DFT results

Formula  Space group  Case  Theory  Median mean free path of heat-carrying phonons [nm]  Median phonon group velocity (heat-carrying modes) [km s⁻¹]  Median relaxation time τ of the heat carriers [ps]
Cu2As2Se5  C2/m  300 K  r2SCAN+rVV10  13  1.7  6.9